First-principles data

| crystal | symmetry | case | functional | remark | result | observed |
|---|---|---|---|---|---|---|
| Mg2Pt4B | Cmmm, No. 65 | under biaxial strain of -3% in the (001) plane, other dimensions fixed | LDA | - | electronic density of states near the Fermi level (within about 0.2 eV) 0.291 states/eV per atom | - |
| RuCuCo2Al4 | I4/mmm, No. 139 | - | HSE06 | - | lowest zone-center optical phonon frequency (negative if imaginary) 140.9 cm^-1 | - |
| ThZrTiO6 | Cm, No. 8 | uniaxially strained by +0.8% along [100] | DD-RSH-CAM+SOC | - | calculated E_gap 6.37 eV | - |
| GeO2 | P6322 | - | PBEsol | without LO-TO splitting | ω_max(Γ) 1055 cm^-1 | GeO2 (rutile, P42/mnm): highest zone-centre phonon = 870 cm⁻¹ (B2g Raman) |
| MgIn2Se2Te2 | C2 | - | PET-MAD-S 1.6 (machine-learned potential) | - | bulk modulus B 27 GPa | - |
| ZrCo2Sb2 | P-3m1 | at 1.5 GPa | vdW-DF3-opt2 | - | electronic density of states near the Fermi level (within about 0.2 eV) 0.785 states/eV per atom | - |
| Ti3Cu2In3 | P-62m, No. 189 | - | PBEsol | - | calculated E_gap 0.00 eV | - |
| IrIn2BiO8 | Cmmm | +1.6% biaxial strain in the (001) plane, other dimensions held | PBEsol | - | total magnetic moment per atom 0.13 μ_B/atom | - |